Formula, Symmetry, Functional, Total magnetic moment per atom [μB per atom]
BaAu2SnSe4, "P422, no. 89", r2SCAN, 0.0
LiAlC, Pnma, r²SCAN+rVV10, 0.0